Compound  Method  Largest longitudinal piezoelectric stress coefficient [C/m²]  Largest longitudinal piezoelectric strain coefficient [pC/N]  Largest piezoelectric shear coefficient [pC/N]  Hydrostatic piezoelectric coefficient [pC/N]  Least principal strain coefficient in a field along the polar axis [pC/N]  Largest transverse coefficient e31,f of a clamped film [C/m²]
fresnoite-type Rb2V3O8  r2SCAN+U  0.38  12.1  25.5  8.0  -0.6  0.24